SrSiF<sub>6</sub> in R-3; HSEsol; calculated E<sub>g</sub>^dir 9.63 eV; volumetric mass density 3.01 g/cc; formation energy ΔE<sub>cp</sub> relative to the most competing phases 7 meV per atom
Fe<sub>15</sub>Ti<sub>16</sub>Sb in Fm-3m; r2SCAN meta-GGA; volumetric mass density 6.41 g/cc; formation energy ΔE<sub>cp</sub> relative to the most competing phases 40 meV per atom; cohesive energy per atom 4.83 eV/atom; D(E<sub>F</sub>) 0.69 per eV per atom
CuLu<sub>8</sub>Ge<sub>3</sub>O<sub>20</sub> in P1; r2SCAN meta-GGA; G 55 GPa; Young's modulus (Y) 137 GPa
HgPrCsSe<sub>3</sub> in Cmcm, (011)-oriented surface; r²SCAN+rVV10; γ<sub>surf</sub> 0.45 J/m2
CdInBr3 in Pnma; r2SCAN meta-GGA; calculated electronic band gap 2.48 eV
NiZr<sub>2</sub>Ge<sub>2</sub> in C2/m, (001)-oriented surface, spin-paired calculation; r2SCAN meta-GGA; WF 4.59 eV
TcPt<sub>15</sub>Se<sub>16</sub> in Fmmm; r2SCAN meta-GGA; formation energy from the elements -0.32 eV/atom
KBa8Ag7Te8F8 in I-4m2, (102) surface; r²SCAN+rVV10; γ<sub>surf</sub> 0.47 J/m2
Hf<sub>8</sub>Cr<sub>8</sub>CdAg<sub>7</sub>S<sub>32</sub> in Fmm2; r2SCAN meta-GGA; G 27 GPa; Young's modulus (Y) 72 GPa
monoclinic HfF<sub>4</sub>; G₀W₀@r²SCAN, before the exciton; calculated G0W0 band gap without excitonic effects 9.65 eV
Sn<sub>4</sub>In<sub>7</sub>CoMg<sub>4</sub>As<sub>16</sub> in I-4; r²SCAN+rVV10; incompressibility 58 GPa
In<sub>7</sub>YSe<sub>20</sub> in Cm; r²SCAN+rVV10; calculated electronic band gap 0.98 eV